{"formula": "Si4Ge3C", "sg": "P-43m", "xc": "hybrid DFT (HSE06)", "remark": "doubtful: it includes the strain energy of another functional's geometry", "energy of mixing from SiC and SiGe in the F-43m structure [meV/atom]": 292.0}
{"formula": "Si₂GeC", "sg": "P4̄m2, no. 115", "xc": "GFN1-xTB (tight binding)", "remark": "doubtful: the cell and its end members may not have kept one structure", "energy of mixing from SiC and SiGe in the F-43m structure [meV/atom]": 196.1}